monoclinic WPt₂Se₄STe in Cm
functional: r²SCAN
avg. NN distance at the W site (8 neighbors): 2.719 Å